Simulation summary

We ran r2SCAN+rVV10 with HSE06 band edges on hexagonal MoSe₂(0001) grown on hexagonal MgTe(10-10) and found that its VBM of MoSe₂ relative to MgTe is 0.343 eV and its CBM of MoSe₂ relative to MgTe is -1.37 eV.

We ran HSE06 with r2SCAN's spin-orbit shift on 1L-PtTe₂/1L-PdSe₂ and found that its calculated Eg(PdSe₂) is 2.25 eV and its calculated Eg(PtTe₂) is 0.646 eV.

We ran r2SCAN+rVV10 on CaMg₅Sb₄ (P-3m1, trigonal) and found that its r2SCAN+rVV10 work of adhesion Wad with Mg(0001) is 0.57 J/m2, its γ_int with Mg(0001) (r²SCAN+rVV10) is 0.64 J/m2 and its r2SCAN+rVV10 wetting ratio with Mg(0001) is 0.405.

When cubic LaB₆(111)/tetragonal Ba₂CaWO₆(101) is calculated with r2SCAN+rVV10 (remark: this method failed a lab check: work of separation), the work of interfacial separation is 1.21 J/m2.